Q: What does PET-OMat-S (machine-learned potential) give for InSb4S7 in P-3m1 (remark: doubtful: it includes the strain energy of another functional's geometry)?
A: The formation energy from the elements is -0.24 eV atom⁻¹.

Q: What does r2SCAN meta-GGA give for BeCdSnO4 in P-42c?
A: The formation energy from the elements is -1.85 eV atom⁻¹.

Q: What does DFT (PBEsol) give for 2H-SrNiO3 (P = 9 GPa)?
A: The photon energy at which the absorption coefficient reaches 10 μm⁻¹ is 1.696 eV and the refractive index at a wavelength of 193 nm is 1.579.

Task: estimate the M08-SO result for C16H11N3 in P-1 (at 3 GPa).
Answer: calculated lowest direct bandgap 4.509 eV

Task: estimate the r2SCAN meta-GGA result for ordered Hf0.2Zr0.8Zn in P4/mmm (+1.6% uniaxial deformation along [100], cell otherwise fixed).
Answer: average nearest-neighbor distance 2.879 Å, minimum distance from Zn to its nearest neighbors 2.851 Å and maximum distance from Zn to its first-shell neighbors 3.367 Å

Task: estimate the r2SCAN+D3(BJ) result for C32H16O6 in P21/c.
Answer: a-axis length 7.416 Å, lattice constant c 20.84 Å, ρ_calc 1.530 g cm⁻³, average nearest-neighbor distance 1.180 Å, β (conventional cell) 102.5 ° and minimum distance from C to its nearest neighbors 1.080 Å

Q: What does r2SCAN meta-GGA give for Au3Cu in Pmmn ((001) plane strained biaxially by -1.6%)?
A: The maximum distance from Cu to its first-shell neighbors is 2.871 Å and the out-of-plane strain normal to (001) is 2.216 %.

Q: What does HSE06 hybrid DFT give for KTaO3 in Pm-3m (+0.75% shear strain between [110] and [001])?
A: The average nearest-neighbor distance is 2.158 Å, the minimum distance from Ta to its nearest neighbors is 1.994 Å and the maximum distance from Ta to its first-shell neighbors is 1.994 Å.

Task: estimate the r2SCAN meta-GGA result for YGaI2Cl2 in P-1 (+2% biaxial strain in the (001) plane) (remark: doubtful).
Answer: average electron effective mass 1.34 m0

Q: What does r2SCAN meta-GGA give for BiPO4 in I41/a?
A: The formation energy from the elements is -2.10 eV atom⁻¹.
When BiPO4 (monoclinic, P21/c) is measured, the formation enthalpy is -1173 kJ/mol.

Q: What does DFT (PBEsol) give for Y5ScRh3Pd3 in Imm2?
A: The V/N is 19.5 Å3/atom.

Task: estimate the r2SCAN meta-GGA result for ordered InP0.2As0.8 in Imm2 ((100) plane strained biaxially by +2.25%).
Answer: a-axis length 4.234 Å, b-axis length 21.94 Å, lattice constant c 6.199 Å, ρ_calc 5.218 g cm⁻³, average nearest-neighbor distance 2.633 Å and minimum distance from P to its nearest neighbors 2.598 Å

Task: estimate the DFT (PBEsol) result for RbCeS2 in R-3m.
Answer: a-axis length 4.163 Å, lattice constant c 22.68 Å, ρ_calc 4.240 g cm⁻³, average nearest-neighbor distance 2.951 Å, minimum distance from S to its nearest neighbors 2.829 Å and maximum distance from S to its first-shell neighbors 2.829 Å
Experiment gives it a = 4.246, c = 22.8 Å (α-NaFeO2 type, X-ray diffraction).

Task: estimate the PET-OMat-S (machine-learned potential) result for Ir2CoRuSi2 in P3m1.
Answer: lowest zone-center optical phonon frequency (negative if imaginary) 65.42 cm⁻¹

Q: What does SevenNet-l3i5 (machine-learned potential) give for UNiGa in P-62m?
A: The polycrystalline shear modulus in the Voigt-Reuss-Hill approximation is 27.05 GPa, the E_VRH is 74.83 GPa, the C11 is 114.2 GPa, the C12 is 85.37 GPa, the C13 is 101.8 GPa and the C33 is 218.2 GPa.

Q: What does r2SCAN+D3(BJ) give for ZrSnPt3Se10 in P3m1 ((0001) plane strained biaxially by +1.6%)?
A: The D(E) averaged from about 0.4 eV below to about 0.4 eV above E_F is 0.171 states/eV per atom, the elastic strain energy is 5.840 meV per atom and the mean biaxial stress (tension positive) is 2.543 GPa.

Task: estimate the BLYP result for HfTa3V4 in P4/mmm (at the lattice parameters of HfTa3Mo4).
Answer: D(E) averaged from about 0.2 eV below to about 0.2 eV above E_F 1.921 states/eV per atom

Q: What does DFT (PBEsol) give for RuPd3 in Pm-3m (remark: without LO-TO splitting)?
A: The highest Γ-point phonon frequency is 227 cm⁻¹.

Task: estimate the r2SCAN meta-GGA result for eta-AuSn4 in Ccce (+2.25% shear, axes [100] and [010]).
Answer: average nearest-neighbor distance 2.888 Å, minimum distance from Au to its nearest neighbors 2.882 Å and maximum distance from Au to its first-shell neighbors 2.908 Å

Task: estimate the HSE06 hybrid DFT result for Ta8Ru3Zn in P4/mmm.
Answer: bulk elastic modulus 237 GPa

Q: What does r2SCAN meta-GGA give for ordered MoPtS2.5Te1.5 in P3m1 (remark: doubtful: it includes the strain energy of another functional's geometry)?
A: The formation energy from the elements is -0.21 eV atom⁻¹.

Q: What does r2SCAN meta-GGA give for RaHg2P2 in P-3m1?
A: The formation energy from the elements is -0.40 eV atom⁻¹.

Q: What does DFT (PBEsol) give for Sm4SbSe3 in I4/mmm ((001) plane strained biaxially by -2%)?
A: The a-axis length is 5.945 Å, the lattice constant c is 12.12 Å, the ρ_calc is 7.444 g cm⁻³, the average nearest-neighbor distance is 2.966 Å, the minimum distance from Se to its nearest neighbors is 2.954 Å and the maximum distance from Se to its first-shell neighbors is 3.030 Å.

Task: estimate the WC result for Au5Bi in P2/m.
Answer: formation energy from the elements 0.08 eV atom⁻¹